r2SCAN meta-GGA predicts that Co2FeAl (space group P4/mmm) has a mean Bader atomic volume of cobalt of 14.7 Å³, a mean Bader atomic volume of iron of 10.6 Å³ and a mean Bader atomic volume of aluminum of 5.6 Å³. r2SCAN meta-GGA gives MgAu6Zn5 (space group Immm) a mean Bader atomic volume of magnesium of 5.4 Å³, a mean Bader atomic volume of gold of 21.2 Å³ and a mean Bader atomic volume of zinc of 11.6 Å³. r2SCAN meta-GGA predicts that Hf2Ni3Al (space group P6_3/mmc) has a mean Bader atomic volume of hafnium of 14.2 Å³, a mean Bader atomic volume of nickel of 16.1 Å³ and a mean Bader atomic volume of aluminum of 8.3 Å³. r2SCAN+rVV10 predicts that Tl3PuS3 (space group P21/m) has a mean Bader atomic volume of thallium of 34.0 Å³, a mean Bader atomic volume of plutonium of 20.3 Å³ and a mean Bader atomic volume of sulfur of 27.3 Å³.